Computed values

κ-CoMo4Zr9 was studied in r2SCAN meta-GGA, where its average Bader volume per Zr atom equals 18.6 Å³, its average Bader volume per Mo atom equals 22.8 Å³ and its average Bader volume per Co atom equals 22.5 Å³.
Ag3VO4 (Pmn21) was studied in r2SCAN meta-GGA, where its ΔE_hull equals 21 meV per atom, its atomization energy per atom equals 4.32 eV atom⁻¹ and its crystallographic density Dx equals 6.21 g/cm^3.